crystal & symmetry & method & D(EF) [per eV per atom] \\
\hline
Cu2Ti3 & I4/mmm & r²SCAN & 1.11 \\
VCuSi2 & P4/nmm & r²SCAN & 0.18 \\
Ir2RhCa2 & Immm & r²SCAN & 0.40 \\
Pt4NiBa2Ge3 & P-4m2 & r²SCAN & 0.53 \\
Zn15Zr2Mg2 & R-3m & r²SCAN & 0.22 \\
InRh8La3 & R3m & r²SCAN & 0.95 \\
LaCa3Te4 & Cmmm & r²SCAN+rVV10 & 0.29 \\
Ca5Ag & Pnma & r²SCAN & 0.99 \\